DFT results

RPBE//rev-vdW-DF2 predicts that atomic I adsorbed on Cu(111) (remark: the same calculation in rev-vdW-DF2 missed its lab check) has a surface binding energy of the adsorbate, E_b (negative if bound) of -2.23 eV and a formation energy w.r.t. HI(g) + H2(g) of -1.19 eV.
PBE0-D3(BJ)/SMD//B3LYP-D4 gives H2PO4⁻-mediated Si–N bond breaking in the SiF3-N(SiH3)2 cluster model of silicon nitride in water (explicit solvation by 3 further H2O, 1 mol dm⁻³ etchant, by an associative mechanism) (remark: this method missed its lab check; the change with temperature is unreliable; another path, with a much lower barrier, may be taken instead; ωB97M-V's Si-N barriers are far below those from measured etch rates) a decadic logarithm of the Eyring–Polanyi rate per bond in s⁻¹ at 80 °C with etchant at 1 mol dm⁻³ of 5.3 and a decadic logarithm of the Eyring–Polanyi rate per bond in s⁻¹ at 160 °C with etchant at 1 mol dm⁻³ of 4.8.
HSE06 (partly with r2SCAN force constants) + T-matrix and Boltzmann transport gives La on C's site in C (Fd-3m) (charge +1, no free-carrier scattering) (remark: the same calculation in r2SCAN missed its lab check on dopants that give free carriers; from a small supercell, whose images affect the defect strongly) a lattice thermal conductivity κ_L (300 K, 1e17 defects/cm³) of 2570 W/m·K, a k_L (300 K, defect conc. 1e18 cm⁻³) of 2300 W/m·K, a κ_lat(300 K) at a defect concentration of 1×10¹⁹ cm⁻³ of 1380 W/m·K and a lattice thermal conductivity at 300 K for a defect concentration of 1 × 10²⁰ cm⁻³ of 402 W/m·K.
ωB97X-D3(BJ) gives an intermediate of the gas-phase ligand exchange Ti(CH3CH(CH3)O)4 + AlH3 → TiH(CH3CH(CH3)O)3 + AlH2(CH3CH(CH3)O) (2S+1 = 1, both reactant-side and product-side bonds present) a ΔS with respect to the free reactants at 298 K and 1 bar of -164.4 J/(mol K), a Ti···Al separation in the additional bonding contact between the reactants of 2.91 Å, a Mayer bond order of the extra titanium–aluminum bond connecting the two reactant fragments of 0.15 and a Hirshfeld group charge Q of the atoms originating from the first reactant of 0.18 e.
optB88-vdW//rev-vdW-DF2 gives the step Mo(CO)6* + O* → Mo(CO)5* + CO2* on Mo(110) with a preadsorbed O coverage of 4.6 nm⁻² (in-plane cell area 1.75 nm²) (remark: the same calculation in rev-vdW-DF2 missed its lab check on clean surfaces' barriers; the barrier may be too high, as the path starts above the reactants' lowest state) an activation energy relative to the separately adsorbed reactants of 1.94 eV.
transition-state theory on optB88-vdW//r2SCAN+rVV10 (no better than guessing on published processes) predicts that the initial uptake of MoOCl4 after the inhibitor pyridine (100 Pa; a full layer wherever it stays) on bare TiN(100) vs. amorphous Al2O3 (7.2 OH nm⁻²) (precursor gas at 10 Pa) (remark: r2SCAN+rVV10 missed its lab check on sticking probabilities; first steps on ideal surfaces, not a film's selectivity; one patch of a glass that a learned potential made; the limits are for a further step that takes 1 s or no time; the slab has a lower form; this approach missed its lab check on selectivity; uptake on TiN(100) may be too high) has a lower bound of log10 of the TiN(100)-to-Al2O3 uptake-rate ratio at 550 °C of -4.8 and an upper limit of lg(R_TiN(100)/R_Al2O3) at T = 550 °C of 0.0.
r2SCAN+rVV10 predicts that a wurtzite-phase GaN (0001) layer between two grounded N-terminated ZrN (111) contacts (8 cation planes thick, rock-salt ZrN strained to fit the film, abrupt single-domain model, at the interface that the polarization points toward) (remark: not checked against measurements) has a distance along the interface normal from the film's last cations to the 1st electrode layer of 1.93 Å, a rumpling of the electrode's first atomic plane of 0.00 Å, a Bader charge summed over the near half of the electrode, per interface area of -4.92 e/nm², an average net charge on the film's outermost nitrogen atoms from Bader analysis of -1.61 e and a furthest extent of the film's nitrogen beyond its last cation layer towards the electrode of -0.65 Å.
transition-state theory on r2SCAN+rVV10 predicts that the reaction O-H* + Hf(MeCp)2Me(OMe) → O-Hf(MeCp)2Me* + MeOH (Hf(MeCp)2Me(OMe) = methoxo(methyl)bis(methylcyclopentadienyl)hafnium) at a full inhibitor layer of bis(dimethylamino)dimethylsilane (bound by SiMe2(NMe2)2 + H* → SiC4H12N* + C2H7N; 1.7 per nm²), less one molecule per cell, on amorphous HfO2 surface bearing 6.7 OH groups per nm² (1.19 nm² supercell, gas pressure 10 Pa) (remark: not checked against measurements; a spectator ligand has slipped on or left its metal; one patch of a glass that a learned potential made; with estimated vibrations) has a lg(k_rev/s⁻¹), T = 250 °C of 9.8.